compound & space group & case & method & frequency of the lowest Γ-point optical mode (negative values denote imaginary frequencies) [1/cm] \\
\hline
K$_{2}$RbYI$_{6}$ & #146 & - & GGA-PBEsol & 25.28 \\
ordered Sc$_{0.5}$In$_{0.25}$Al$_{0.25}$N & #12 & ε_[100] = -1.6%, uniaxial & GGA-PBEsol & 157.4 \\